{"compound": "C16H14O4", "space_group": "P-1", "method": "r²SCAN+rVV10", "E_form [eV/atom]": -0.23}
{"compound": "thorium osmium silicide ThOsSi3", "space_group": "I4mm, #107", "method": "DFT (r2SCAN)", "E_form [eV/atom]": -0.69}
{"compound": "B2 LiMg", "space_group": "Pm-3m, #221", "method": "DFT (r2SCAN)", "E_form [eV/atom]": -0.05}
{"compound": "Mn2Pd3Pt7 intermetallic", "space_group": "Fmmm, #69", "method": "DFT (r2SCAN)", "E_form [eV/atom]": -0.32}